DFT results

We ran a mean-field microkinetic model on RPBE//rev-vdW-DF2 (worse than guessing on published processes) on thermal ALD of Rh on Rh(211) from Rh(CH2CHCHCH2)Cp, then H2O (doses: 10 Pa for 2 s then 100 Pa for 10 s, with 5 s purges) (remark: this model missed its lab check; every site acts as a step edge in the model; the precursor already loosens a ligand as it lands; the model has no sink for the precursor's carbon, so any that stays limits growth; self-limited growth) and found that its net Rh loading per cycle at T = 300 °C is 2.8 atoms/nm² and its net Rh loading per cycle at T = 400 °C is 2.6 atoms/nm².